Computed values

Formula	Symmetry	System	Method	Remark	Static permittivity	experiment
Li$_2$PRbS$_2$Se$_2$	Fmm2	-	DFT-r2SCAN	-	7	-
LaNOSr	R3m	-	DFT-r2SCAN	-	39	-
ordered Sr$_{0.25}$Ca$_{0.75}$O	Pm-3m	-	DFT-PBEsol	-	21	-
Cl$_5$Cs$_2$Ga	I4mm	-	DFT-PBEsol	-	6	-
ClCsF$_2$	R-3m	-	DFT-PBEsol	-	6	-
CaSe$_3$Sr$_2$	P-3m1	-	SOGGA	-	12	-
BaO$_3$SSr$_5$Te$_2$	Cm	-	DFT-PBEsol	doubtful	21	-
CsO$_4$Se	P-1	-	DFT-PBEsol	-	6	-
Ag$_2$O$_2$Pb	C2/c	+2.4% (010) biaxial strain	DFT-PBEsol	doubtful	14	-
NaAuF4	C2/m	-	DFT-r2SCAN	-	4	-
Ca4Po3Te	Pm-3m	+3.6% biaxial strain in the (001) plane, other dimensions held	DFT-r2SCAN	-	15	-
HIrSSe	R3m	-	DFT-PBEsol	-	10	-
Al$_2$O$_4$Sr	C2	-1.5% (010) biaxial strain	DFT-r2SCAN	-	11	-
2H-CSi	P6$_3$mc	shear strain of +3% between the [1-100] and [11-20] directions	DFT-r2SCAN	-	10	unstrained CSi (wurtzite, P63mc): static permittivity 10 (298 K)
ordered Mg$_{0.5}$Cd$_{0.5}$Se$_{0.25}$S$_{0.75}$	Pmm2	-	DFT-r2SCAN	-	24	-
PtRb$_2$Se$_2$	Immm	+1.2% (100) biaxial strain	DFT-r2SCAN	-	9	-
BeMg$_2$O$_3$	Imm2	-	r2SCAN+D3(BJ)-ATM	-	8	-
MgO$_6$Sc$_2$Zn$_2$	R3m	at the lattice parameters of MgZn$_2$In$_2$O$_6$	DFT-r2SCAN	-	17	-
Mg$_2$OS	Cmmm	shear strain of +1.8% between the [010] and [100] directions	DFT-r2SCAN	-	6	-
LiNbOsPb	F-43m	at the lattice parameters of LiNbOsSn	N12	-	44	-
BaLi$_2$O$_4$Ti	I-42m	+0.75% [001] uniaxial strain	DFT-r2SCAN	-	11	-
Sc3YO6	R-3	-	DFT-r2SCAN	-	17	-
AlAsHNa	P6$_3$mc	-2% [11-20] uniaxial strain	DFT-r2SCAN	-	10	-
ordered CaZr$_{0.5}$Ti$_{0.5}$N$_2$	P4mm	-	DFT-r2SCAN	doubtful: two programs disagree under PBEsol	39	-
K2CdGeS4	I-4	-	DFT-PBEsol	-	12	-
AgAlS$_4$Si	I-4	-	DFT-PBEsol	-	8	-
ordered CuAlSe$_{0.5}$Te$_{1.5}$	C2	-	DFT-PBEsol	doubtful	12	-
CsGeAs	P3m1	-	DFT-PBEsol	doubtful	19	-
AlAsPSc	R3m	-0.5% (11-20) biaxial strain	DFT-r2SCAN	-	11	-
B-V2O5	C2/c	-	DFT-PBEsol	-	83	V2O5 (Pmmn): static permittivity 13.84
ordered Rb$_{0.5}$K$_{0.5}$LiSe	P4mm	+3% biaxial strain parallel to (110), zero out-of-plane strain	DFT-r2SCAN	-	9	-
Bi$_2$O$_6$SrZr	R3	at p = 2 GPa	DFT-r2SCAN	-	37	-